DFT results

(La, F) co-doped anatase TiO<sub>2</sub> (1 La_Ti + 1 F_O in 16 f.u.) (lowest-energy configuration found, zero stress, space group Pm, axes of the ideal anatase cell with a ≤ b) was studied in r²SCAN+rVV10 (remark: this method missed its lab check; the cell is polar, so this may be a frozen ferroelectric's response), where its soft-mode frequency along a equals 239 cm-1, its soft-mode frequency along b equals 246 cm-1, its soft-mode frequency along c equals 308 cm-1, its soft-mode share of the ionic permittivity along a equals 0.29, its soft-mode share of the ionic permittivity along b equals 0.30 and its soft-mode share of the ionic permittivity along c equals 0.33.
Within DFT (LDA), Ruddlesden-Popper Sr5Ti4O13 ((001) film at 0% biaxial strain, space group Ccce, the ideal Ruddlesden-Popper cell's axes a ≤ b) (remark: the same calculation in r2SCAN+rVV10 missed its lab check; functionals disagree on whether it's polar; r2SCAN+rVV10 missed a lab check of how strain shifts anatase's soft mode) is found to have a soft-mode frequency along a of 60 cm-1, a soft-mode frequency along b of 60 cm-1, a soft-mode frequency along c of 180 cm-1, a soft-mode share of the ionic permittivity along a of 0.20, a soft-mode share of the ionic permittivity along b of 0.20 and a soft-mode share of the ionic permittivity along c of 0.14.
zinc- and tantalum-doped TiO<sub>2</sub> anatase (2 Zn and 4 Ta in place of titanium in 12 formula units) (stress-free P-1 cell, most stable atomic arrangement found, axes from the ideal anatase unit cell (a ≤ b)) was studied in DFT-PBEsol (remark: the same calculation in r2SCAN+rVV10 missed its lab check), where its soft-mode frequency along a equals 228 cm-1, its soft-mode frequency along b equals 112 cm-1, its soft-mode frequency along c equals 207 cm-1, its soft-mode share of the ionic permittivity along a equals 0.30, its soft-mode share of the ionic permittivity along b equals 0.12 and its soft-mode share of the ionic permittivity along c equals 0.12.
a perovskite SrHfO<sub>3</sub> supercell of 8 formula units with 2 Hf replaced by Nb and 1 Sr removed (lowest-energy config. found, stress = 0, SG P1, pseudocubic a ≤ b ≤ c) was studied in r²SCAN+rVV10 (remark: this method missed its lab check; the cell is polar, so this may be a frozen ferroelectric's response), where its soft-mode frequency along a equals 176 cm-1, its soft-mode frequency along b equals 208 cm-1, its soft-mode frequency along c equals 178 cm-1, its soft-mode share of the ionic permittivity along a equals 0.10, its soft-mode share of the ionic permittivity along b equals 0.10 and its soft-mode share of the ionic permittivity along c equals 0.11.
Within DFT-PBEsol, the perovskite compound CaTiO<sub>3</sub> ((001) layer strained to match the LaNiO<sub>3</sub> lattice in plane, P21/m symmetry, referred to pseudocubic axes a ≤ b) (remark: the same calculation in r2SCAN+rVV10 missed its lab check; its symmetry isn't settled; r2SCAN+rVV10 missed a lab check of how strain shifts anatase's soft mode) is found to have a soft-mode frequency along a of 55 cm-1, a soft-mode frequency along b of 20 cm-1, a soft-mode frequency along c of 20 cm-1, a soft-mode share of the ionic permittivity along a of 0.67, a soft-mode share of the ionic permittivity along b of 0.33 and a soft-mode share of the ionic permittivity along c of 1.
anatase TiO2 with 2 La for Ti and 1 O vacancy in 8 formula units (lowest arrangement found, stress-free, space group P1, the ideal anatase cell's axes a ≤ b) was studied in DFT-PBEsol (remark: the same calculation in r2SCAN+rVV10 missed its lab check; the anatase cell is probably only metastable; the anatase cell is partly reconstructed), where its soft-mode frequency along a equals 153 cm-1, its soft-mode frequency along b equals 57 cm-1, its soft-mode frequency along c equals 131 cm-1, its soft-mode share of the ionic permittivity along a equals 0.11, its soft-mode share of the ionic permittivity along b equals 0.16 and its soft-mode share of the ionic permittivity along c equals 0.12.
Within r²SCAN+rVV10, gadolinium- and tantalum-doped TiO<sub>2</sub> anatase (1 Gd and 1 Ta in place of titanium in 8 formula units) (space group P1, fully optimized lattice, most stable atomic arrangement found, axes referred to ideal anatase with a ≤ b) (remark: this method missed its lab check; the cell is polar, so this may be a frozen ferroelectric's response) is found to have a soft-mode frequency along a of 138 cm-1, a soft-mode frequency along b of 130 cm-1, a soft-mode frequency along c of 268 cm-1, a soft-mode share of the ionic permittivity along a of 0.21, a soft-mode share of the ionic permittivity along b of 0.16 and a soft-mode share of the ionic permittivity along c of 0.11.
the Ruddlesden-Popper form of Sr<sub>4</sub>Ti<sub>3</sub>O<sub>10</sub> ((001) film at -3% biaxial strain, space group Cmce, the ideal Ruddlesden-Popper cell's axes a ≤ b) was studied in DFT-PBEsol (remark: the same calculation in r2SCAN+rVV10 missed its lab check; the Ruddlesden-Popper cell can't hold tilts that may lower it; r2SCAN+rVV10 missed a lab check of how strain shifts anatase's soft mode), where its soft-mode frequency along a equals 134 cm-1, its soft-mode frequency along b equals 134 cm-1, its soft-mode frequency along c equals 115 cm-1, its soft-mode share of the ionic permittivity along a equals 0.10, its soft-mode share of the ionic permittivity along b equals 0.10 and its soft-mode share of the ionic permittivity along c equals 0.20.
Within r²SCAN+rVV10, perovskite CaTiO3 ((001) film clamped to the lattice of SrVO3, space group P21/m, pseudocubic axes a ≤ b) (remark: this method missed its lab check; r2SCAN+rVV10 missed a lab check of how strain shifts anatase's soft mode) is found to have a soft-mode frequency along a of 48 cm-1, a soft-mode frequency along b of 45 cm-1, a soft-mode frequency along c of 82 cm-1, a soft-mode share of the ionic permittivity along a of 0.90, a soft-mode share of the ionic permittivity along b of 0.98 and a soft-mode share of the ionic permittivity along c of 0.91.
Within r²SCAN+rVV10, a perovskite SrTiO<sub>3</sub> supercell of 8 formula units with 1 Ti replaced by Zn and 1 O removed (lowest-energy config. found, stress = 0, SG P1, pseudocubic a ≤ b ≤ c) (remark: this method missed its lab check; the cell is polar, so this may be a frozen ferroelectric's response; its symmetry isn't settled; omits the quantum motion that keeps real SrTiO3 non-polar) is found to have a soft-mode frequency along a of 93 cm-1, a soft-mode frequency along b of 73 cm-1, a soft-mode frequency along c of 18 cm-1, a soft-mode share of the ionic permittivity along a of 0.61, a soft-mode share of the ionic permittivity along b of 0.30 and a soft-mode share of the ionic permittivity along c of 0.38.
the perovskite compound SrTiO<sub>3</sub> ((001) film clamped to the lattice of SrNbO3, space group Ima2, pseudocubic axes a ≤ b) was studied in DFT-PBEsol (remark: the same calculation in r2SCAN+rVV10 missed its lab check; the cell is polar, so this may be a frozen ferroelectric's response; r2SCAN+rVV10 missed a lab check of how strain shifts anatase's soft mode; omits the quantum motion that keeps real SrTiO3 non-polar), where its soft-mode frequency along a equals 65 cm-1, its soft-mode frequency along b equals 65 cm-1, its soft-mode frequency along c equals 67 cm-1, its soft-mode share of the ionic permittivity along a equals 0.26, its soft-mode share of the ionic permittivity along b equals 0.26 and its soft-mode share of the ionic permittivity along c equals 0.15.
Ba-doped, O-deficient anatase TiO<sub>2</sub> (2 Ba_Ti + 2 V_O in 8 f.u.) (stress-free P-1 cell, most stable atomic arrangement found, axes from the ideal anatase unit cell (a ≤ b)) was studied in DFT (LDA) (remark: the same calculation in r2SCAN+rVV10 missed its lab check; the anatase cell is probably only metastable), where its soft-mode frequency along a equals 197 cm-1, its soft-mode frequency along b equals 93 cm-1, its soft-mode frequency along c equals 40 cm-1, its soft-mode share of the ionic permittivity along a equals 0.14, its soft-mode share of the ionic permittivity along b equals 0.26 and its soft-mode share of the ionic permittivity along c equals 0.10.
Within r²SCAN+rVV10, perovskite BaSnO3 ((001) film at 0% biaxial strain, space group Pm-3m, pseudocubic axes a ≤ b) (remark: this method missed its lab check; r2SCAN+rVV10 missed a lab check of how strain shifts anatase's soft mode) is found to have a soft-mode frequency along a of 135 cm-1, a soft-mode frequency along b of 135 cm-1, a soft-mode frequency along c of 135 cm-1, a soft-mode share of the ionic permittivity along a of 0.33, a soft-mode share of the ionic permittivity along b of 0.33 and a soft-mode share of the ionic permittivity along c of 0.33.
Al-doped, O-deficient anatase TiO<sub>2</sub> (4 Al_Ti + 2 V_O in 12 f.u.) (one quasirandom arrangement, vanishing stress tensor, sp. gr. P1, ideal anatase crystal axes labeled so that a ≤ b) was studied in DFT-PBEsol (remark: the same calculation in r2SCAN+rVV10 missed its lab check), where its soft-mode frequency along a equals 618 cm-1, its soft-mode frequency along b equals 315 cm-1, its soft-mode frequency along c equals 315 cm-1, its soft-mode share of the ionic permittivity along a equals 0.09, its soft-mode share of the ionic permittivity along b equals 0.15 and its soft-mode share of the ionic permittivity along c equals 0.09.
a perovskite cell of 4 SrTiO<sub>3</sub> units with co-substitution of 1 Ti by Y and 1 O by F (lowest-energy config. found, stress = 0, SG P1, pseudocubic a ≤ b ≤ c) was studied in r²SCAN+rVV10 (remark: this method missed its lab check; the cell is polar, so this may be a frozen ferroelectric's response; omits the quantum motion that keeps real SrTiO3 non-polar), where its soft-mode frequency along a equals 63 cm-1, its soft-mode frequency along b equals 123 cm-1, its soft-mode frequency along c equals 147 cm-1, its soft-mode share of the ionic permittivity along a equals 0.25, its soft-mode share of the ionic permittivity along b equals 0.14 and its soft-mode share of the ionic permittivity along c equals 0.12.
rutile TiO<sub>2</sub> with 1 Ti replaced by Ge in a supercell of 8 formula units (pseudomorphic (101) film on IrO<sub>2</sub>, P-1 phase, ideal rutile frame) was studied in DFT (LDA) (remark: the same calculation in r2SCAN+rVV10 missed its lab check; r2SCAN+rVV10 missed a lab check of how strain shifts anatase's soft mode; undoped rutile TiO2 comes out much too soft), where its soft-mode frequency along a equals 85 cm-1, its soft-mode frequency along b equals 85 cm-1, its soft-mode frequency along c equals 114 cm-1, its soft-mode share of the ionic permittivity along a equals 0.21, its soft-mode share of the ionic permittivity along b equals 0.10 and its soft-mode share of the ionic permittivity along c equals 0.37.